dissociative electron attachment to gas-phase Fe(CO)3(PH3) producing Fe(CO)2(PH3)⁻ and CO; r²SCAN-D4//ωB97X-D3(BJ) (remark: not checked against measurements; the double hybrid and the other functionals disagree; a ground state's spin is unsure); thermochemical threshold energy at 0 K 0.54 eV